Simulation summary

* Ba₅B₄TeO₁₄ in P4/mnc: r²SCAN maximum phonon frequency 1449 cm^-1, average phonon frequency 441 cm^-1, equivalent Debye temperature for the first phonon frequency moment 846 K, maximum phonon gap 223 cm^-1, zero-point energy 82.0 meV atom⁻¹, gravimetric heat capacity at constant volume (298 K) 0.387 J/g·K
* VO₂F in Cc: r²SCAN (remark: signs depend on the cell's orientation) piezoelectric polarisation per unit strain, e31 -0.37 C m⁻², piezoelectric polarisation per unit strain, e32 1.77 C m⁻², piezoelectric polarisation per unit strain, e33 3.38 C m⁻², piezoelectric polarisation per unit strain, e35 -0.90 C m⁻²
* Na2NiO2 in Cmc21: r2SCAN+U maximum phonon frequency 678 cm^-1, highest Γ-point LO phonon wavenumber 678 cm^-1, average phonon frequency 313 cm^-1, equivalent Debye temperature for the first phonon frequency moment 601 K, maximum phonon gap 59 cm^-1, zero-point energy 58.3 meV atom⁻¹
* Sr3(BO3)2 in R-3c, at 300 K: r²SCAN phonon frequency below which 50% of the heat is carried 106 cm^-1, phonon frequency below which 90% of the heat is carried 303 cm^-1